Computed values

Q: What does HSE06 on r2SCAN+rVV10 geometries give for a freestanding (110)-oriented tetragonal ZrO2 (P42/nmc) thin film with a thickness of 3 cation layers (indices based on a 3.6 × 3.6 × 5.2 Å unit cell, bare surfaces) (remark: not checked against measurements)?
A: The energy of the crystal that it was cut from relative to the bulk monoclinic (P21/c) phase is 95.3 meV per cation.

Q: What does DLPNO-CCSD(T)/CBS//B3LYP-D4 plus ωB97M-V/SMD solvation give for the splitting of the silicon model compound Si(SiH3)2(OH)-SiH3 at the Si-Si bond by the HF2⁻ anion in water (no further explicit waters, etchant at 1 mol/L, associative path) (remark: this method missed its lab check; with so few waters the separated reactants lie too high, so the etchant seems too reactive)?
A: The Gibbs energy of the reactant complex relative to the separated reactants (25 °C) is 3.7 kJ/mol, the Gibbs energy of the first transition state relative to the separated reactants (Si-F forms and H transfer, 25 °C) is 60.5 kJ/mol, the Gibbs energy of the intermediate relative to the separated reactants (adduct, 25 °C) is 27.5 kJ/mol, the Gibbs energy of the second transition state relative to the separated reactants (Si-Si breaks and 2 H transfers, 25 °C) is 63.6 kJ/mol and the Gibbs energy of the product complex relative to the separated reactants (25 °C) is -102.5 kJ/mol.